Computed values

Compound & Space group & System & Functional & (+/0) CTL above the VBM [eV] & (+/0) CTL below the CBM [eV] & (0/-) CTL above the VBM [eV] & (0/-) CTL below the CBM [eV] & (-/2-) CTL above the VBM [eV] & (-/2-) CTL below the CBM [eV] \\
\hline
Sr3Co(CN)3 & P63/m & N vacancy & r2SCAN with HSE06 band edges & 0.59 & 1.10 & 1.26 & 0.43 & 1.63 & 0.05 \\